We ran HSE06 (partly with r²SCAN force constants) + T-matrix and Boltzmann transport on a Br atom occupying a N lattice site in AlN (net charge +2 per defect, number density 1 x 10^20/cm^3, scattering by free charge carriers excluded) (remark: the same calculation in r2SCAN missed its lab check on dopants that give free carriers) and found that its mean inverse phonon lifetime at 2 THz from the defect mass difference alone is 0.84 ns⁻¹, its mean inverse phonon lifetime at 3 THz from the defect mass difference alone is 5.9 ns⁻¹, its mean inverse phonon lifetime at 4 THz from the defect mass difference alone is 32 ns⁻¹, its mean inverse phonon lifetime at 6 THz from the defect mass difference alone is 200 ns⁻¹, its mean inverse phonon lifetime at 8 THz from the defect mass difference alone is 60 ns⁻¹ and its mean inverse phonon lifetime at 12 THz from the defect mass difference alone is 89 ns⁻¹. We ran CCSD(T)//ωB97X-D3(BJ) on the gas-phase electron-impact dissociative ionization CH2Cl2 + e⁻ → Cl⁺ + CH2Cl + 2e⁻ and found that its thermodynamic threshold (T = 0 K) is 16.21 eV. We ran r²SCAN+rVV10 on the reaction GeH3CH3(g) → GeH2CH3* + H* (dissociative adsorption) at two bonded surface atoms (bare Si and bare Si) on otherwise H-covered Si(110) (1.25 nm² cell) (remark: this method missed its lab check on barriers) and found that its ΔE‡ (from the adsorbed state) is 0.42 eV, its apparent barrier referenced to separated reactants is -0.15 eV, its activation energy of the reverse reaction is 2.32 eV and its overall activation energy, largest rise from any state to a later one is 0.42 eV. We ran DFT-r2SCAN on decohesion between adjacent (0001) planes in Al3Ni2 (P-3m1) (D513 structure, cut between atomic planes 1.44 Å apart, with Al outermost on both sides) and found that its decohesion stress at 1.4 Å opening without atomic relaxation is 14.9 GPa, its decohesion stress at 1.9 Å opening without atomic relaxation is 7.67 GPa, its decohesion stress at 2.6 Å opening without atomic relaxation is 2.26 GPa and its decohesion stress at 3.6 Å opening without atomic relaxation is 0.50 GPa. We ran DD-RSH-CAM on an interstitial Cr atom in ZnO (remark: a lower state may be missing; less sure for a partly filled d or f shell; a charge may not be stable; the host's gap may be too wide; this method missed its lab check) and found that its (4+/3+) CTL above the VBM is 0.22 eV and its (4+/3+) CTL below the CBM is 3.72 eV. We ran PBE0-D3(BJ)/SMD//B3LYP-D4 on the aqueous cleavage of the Ge-Si bond of GeH(OH)2-SiH3 (a cluster model of SiGe) by F⁻ (3 further explicit waters, etchant at 1 mol/L, an alternative to the lowest path found, direct path with no adduct) (remark: this method missed its lab check; ωB97M-V's barriers for Ge and SiGe are far above those from measured etch rates) and found that its Gibbs free energy of activation ΔG‡ at 25 °C for the greatest climb from the reactants or any previously reached minimum is 132.5 kJ/mol. When the gas-phase dissociation TiF(OH)2 → TiF(OH) + OH is calculated with r²SCAN-D4//ωB97X-D3(BJ) (remark: not checked against measurements), the bond dissociation energy (BDE) at 0 K is 5.16 eV. We ran ωB97M-V//ωB97X-D3(BJ) on the post-reaction complex for the gas-phase ligand metathesis RuCl2(CO)3 + AlH3 → RuHCl(CO)3 + AlH2Cl (S = 0) (remark: not checked against measurements) and found that its enthalpy change from the free reactants at 298 K is -369.1 kJ/mol.